Simulation summary

a free-standing (10-10) film of 6 cation layers cut from wurtzite (P63mc) GaN (2×1 cell, bare, doped with 1 Y for Ga per 33 Å² cell, dopants in the second cation layer) was studied in PBEsol on r2SCAN+rVV10 geometries (remark: the same calculation in r2SCAN+rVV10 missed its lab check), where its segregation energy ΔE_seg (zero for Y at the film centre, negative = more stable) equals -0.209 eV per Y. Within r2SCAN on r2SCAN+rVV10 geometries, a Pca2_1 HfO2 (010) slab in vacuum (6 cation layers) (polar axis c, 2×1 cell, bare, doped with 2 Y for Hf and 1 O vacancy per 53 Å² cell, dopants in the outermost cation layer at the face with the higher vacuum level before doping) (remark: the same calculation in r2SCAN+rVV10 missed its lab check; includes the doped film's leaving its phase with the dopants in the middle) is found to have a segregation energy ΔE_seg (zero for Y at the film centre, negative = more stable) of 0.310 eV per Y.